Simulation summary

OH-terminated β-Ga2O3(010) (5.8 terminal and 5.8 bridging groups per nm²) with 1.5 HCl adsorbed per nm², reaction HCl(g) → HCl(surface, split or whole), lateral cell area of 1.37 nm²
functional: RPBE//r2SCAN+rVV10
remark: not checked against measurements
ΔE_r averaged over coverage from 0 to this value: -0.74 eV
mean reaction energy between 0.7 nm⁻² and this coverage: -0.74 eV